First-principles data

1. Ba7PoS6 in R-3: r2SCAN+rVV10 net spin moment 0.00 μB/atom
2. TlVO3 in Pbcm: HSE06 net spin moment 0.00 μB/atom
3. chalcopyrite SnMnAs2: HSE06+D3 net spin moment 0.00 μB/atom
4. Al5As3Se3 in Cm: r2SCAN+rVV10 net spin moment 0.00 μB/atom
5. Rh2BaSb2 in C2/c: r2SCAN+rVV10 net spin moment 0.00 μB/atom
6. Zr2PTe2 in P-3m1: r2SCAN+rVV10 net spin moment 0.00 μB/atom
7. Lu2ZnSe4 in P63mc: r²SCAN net spin moment 0.00 μB/atom
8. InScF6 in R-3: r2SCAN0 net spin moment 0.00 μB/atom
9. MoW3Ta3LaSe14 in P-6: r2SCAN+rVV10 net spin moment 0.00 μB/atom
10. Ta2Ru2NdSrBa2O12 in P4_2/nnm: r²SCAN (remark: 4f moments left out; the magnetic order is undecided) net spin moment 0.05 μB/atom
11. Sc2CuTlO4 in P-3m1: HSEsol net spin moment 0.00 μB/atom
12. GaSr4NaAs2Te3 in C2/c: r2SCAN+rVV10 net spin moment 0.00 μB/atom
13. Na2Se in P6_3/mmc: HSE06+D3 net spin moment 0.00 μB/atom
14. W2MnKO8 in P-1: r²SCAN net spin moment 0.00 μB/atom
15. L12 Ni3Ge: r2SCAN+rVV10 net spin moment 0.00 μB/atom
16. KTa30W4Sb4 in P4/mmm: r2SCAN+rVV10 net spin moment 0.00 μB/atom
17. Sc5Te4Se4 in P-1: r2SCAN+rVV10 net spin moment 0.00 μB/atom
18. Au5NiCa6 in P4/mmm: r²SCAN net spin moment 0.00 μB/atom
19. ScCo4B4 in P42/nmc: r²SCAN net spin moment 0.00 μB/atom
20. Cu3S2 in Ia-3: r²SCAN net spin moment 0.00 μB/atom
21. Zn2Be2Se3S in C2: r²SCAN net spin moment 0.00 μB/atom
22. ordered Li2CdSn0.5Ge0.5O4 in Pm: r²SCAN net spin moment 0.00 μB/atom
23. Cu2Ni2CsAs2 in R-3m: r²SCAN net spin moment 0.00 μB/atom
24. MoNaAs in P6_3/m: r2SCAN+rVV10 net spin moment 0.00 μB/atom
25. Lu2BaS4 in Pnma: r2SCAN+rVV10 net spin moment 0.00 μB/atom
26. PdZn15Sr8O24 in Pm: HSE06 net spin moment 0.00 μB/atom
27. Hf3AlLaSr5Ge2O18 in C2: r²SCAN net spin moment 0.00 μB/atom
28. Ga2Li2C3 in P-3m1: r2SCAN+rVV10 net spin moment 0.00 μB/atom
29. ordered Cd0.5Zn0.5As2 in P2_1/c: HSE06 net spin moment 0.00 μB/atom
30. LiVMoO6 in P2/m: r²SCAN net spin moment 0.00 μB/atom
31. Be3ZnSe4 in Pmn2_1: r2SCAN+rVV10 net spin moment 0.00 μB/atom
32. In2MgSe4 in Fd-3m: r2SCAN+rVV10 net spin moment 0.00 μB/atom